Computed values

Q: What does DFT (PBEsol) give for CsRb5Au2Ge8 [Pmm2, #25]?
A: The energy of mixing from Rb3AuGe4 and Cs3AuGe4 in the Pmmn structure is -0.087 meV/atom.

Task: estimate the DFT (PBEsol) result for Cs5RbAu2Ge8 [Pm, #6].
Answer: energy of mixing from Rb3AuGe4 and Cs3AuGe4 in the Pmmn structure 0.619 meV/atom